Within r2SCAN0, BaSrZrTiO6 (F-43m) is found to have a theoretical VBM–CBM gap of 4.94 eV.